Task: estimate the r2SCAN with spin–orbit coupling result for Bi4GeTe7 (space group P-3m1) (remark: The undoped crystal's own electrons and holes change the coefficient by 10 μV/K or more up to 10¹⁹ per cm³ at 300 K, up to 10²⁰ at 600 K and up to 10²⁰ at 900 K, and the second set's often at heavier doping and lower temperature too. Those values, of which some even have their sign reversed, hang on the gap, and on giving electrons and holes the same relaxation time. r2SCAN can close a real gap. HSE06 gives these bands a gap of 0.01 eV).
Answer: undoped conductivity over relaxation time (a, 300 K) 0.78 ×10¹⁸ per Ω m s, undoped conductivity over relaxation time (a, 600 K) 3.1 ×10¹⁸ per Ω m s and undoped conductivity over relaxation time (a, 900 K) 6.3 ×10¹⁸ per Ω m s

Task: estimate the r2SCAN with spin–orbit coupling result for EuGe2-type BaSi2 (remark: The undoped crystal's own electrons and holes change the coefficient by 10 μV/K or more up to 10²¹ per cm³ at 300 K, up to 10²¹ at 600 K and up to 10²¹ at 900 K, and the second set's often at heavier doping and lower temperature too. Those values, of which some even have their sign reversed, hang on the overlap, and on giving electrons and holes the same relaxation time. r2SCAN can close a real gap. HSE06 gives these bands no gap).
Answer: undoped conductivity over relaxation time (300 K) 240 ×10¹⁸ per Ω m s, undoped conductivity over relaxation time (600 K) 240 ×10¹⁸ per Ω m s and undoped conductivity over relaxation time (900 K) 250 ×10¹⁸ per Ω m s

Q: What does r2SCAN with spin–orbit coupling give for chalcopyrite ZnSiAs2?
A: The undoped conductivity over relaxation time (a, 900 K) is 0.0018 ×10¹⁸ per Ω m s and the undoped conductivity over relaxation time (c, 900 K) is 0.0019 ×10¹⁸ per Ω m s.

Q: What does r2SCAN with spin–orbit coupling give for Cu3AsSe4 (space group I-42m) (remark: The undoped crystal's own electrons and holes change the coefficient by 10 μV/K or more up to 10²¹ per cm³ at 300 K, up to 10²¹ at 600 K and up to 10²¹ at 900 K, and the second set's often at heavier doping and lower temperature too. Those values hang on the overlap, and on giving electrons and holes the same relaxation time. r2SCAN can close a real gap. HSE06 gives these bands no gap)?
A: The undoped conductivity over relaxation time (a, 300 K) is 69 ×10¹⁸ per Ω m s, the undoped conductivity over relaxation time (a, 600 K) is 74 ×10¹⁸ per Ω m s, the undoped conductivity over relaxation time (a, 900 K) is 81 ×10¹⁸ per Ω m s, the undoped conductivity over relaxation time (c, 300 K) is 53 ×10¹⁸ per Ω m s, the undoped conductivity over relaxation time (c, 600 K) is 54 ×10¹⁸ per Ω m s and the undoped conductivity over relaxation time (c, 900 K) is 57 ×10¹⁸ per Ω m s.

Task: estimate the r2SCAN with spin–orbit coupling result for NiAs-type MgTe (space group P63/mmc) (remark: The undoped crystal's own electrons and holes change the coefficient by 10 μV/K or more up to 10¹⁸ per cm³ at 900 K, and the second set's often at heavier doping and lower temperature too. Those values hang on the gap, and on giving electrons and holes the same relaxation time. r2SCAN usually makes a gap too narrow. HSE06 gives these bands a gap of 1.24 eV).
Answer: undoped conductivity over relaxation time (a, 600 K) 5.6e-05 ×10¹⁸ per Ω m s, undoped conductivity over relaxation time (a, 900 K) 0.0048 ×10¹⁸ per Ω m s, undoped conductivity over relaxation time (c, 600 K) 9.9e-05 ×10¹⁸ per Ω m s and undoped conductivity over relaxation time (c, 900 K) 0.0076 ×10¹⁸ per Ω m s

Q: What does HSE06 with spin–orbit coupling give for SnIn5Sb3Te (space group P1)?
A: The undoped conductivity over relaxation time (third, 300 K) is 0.084 ×10¹⁸ per Ω m s, the undoped conductivity over relaxation time (third, 600 K) is 0.55 ×10¹⁸ per Ω m s and the undoped conductivity over relaxation time (third, 900 K) is 1.2 ×10¹⁸ per Ω m s.

Task: estimate the HSE06 with spin–orbit coupling result for AsTeSe2 (space group P1).
Answer: undoped conductivity over relaxation time (best conducting, 900 K) 0.0028 ×10¹⁸ per Ω m s, undoped conductivity over relaxation time (second, 900 K) 0.0017 ×10¹⁸ per Ω m s and undoped conductivity over relaxation time (third, 900 K) 0.00081 ×10¹⁸ per Ω m s

Q: What does HSE06 with spin–orbit coupling give for Ca2Ba2P2Se (space group I4/mmm)?
A: The undoped conductivity over relaxation time (600 K) is 0.00040 ×10¹⁸ per Ω m s and the undoped conductivity over relaxation time (900 K) is 0.017 ×10¹⁸ per Ω m s.